Calculated properties

Li2Mg2O5 (P-3m1, no. 164) was studied in r2SCAN+rVV10, where its ρ equals 2.86 g/cm³, its decomposition energy (negative if stable) equals 165 meV/atom and its cohesive energy per atom equals 4.23 eV/atom.
As measured, TiO2 (phase not stated) has a formation enthalpy of -944 kJ/mol, or -3.261 eV/atom (298 K). titanium(IV) oxide(B) was studied in vdW-DF3-opt2, where its ΔH_f equals -3.26 eV/atom.
LiNdTi2O6 (Pmc21) was studied in r2SCAN, of the electrons alone, at long wavelengths, where its RI equals 2.270 and its linear birefringence equals 0.093.
Within r2SCAN+rVV10, TaNiCsSe3 (Cmcm, no. 63) (spin-restricted) is found to have a ΔH_f of -0.93 eV/atom.